Calculated properties

- NaPbB5O9 (P21/c), interstitial B: r2SCAN with HSE06 band edges (remark: further charges may be stable) number of singly occupied orbitals in the +3 charge state 0.00, number of singly occupied orbitals in the +2 charge state 1, number of singly occupied orbitals in the +1 charge state 0.00, number of singly occupied orbitals in the 0 charge state 1, number of singly occupied orbitals in the -2 charge state 1, number of singly occupied orbitals in the -3 charge state 0.00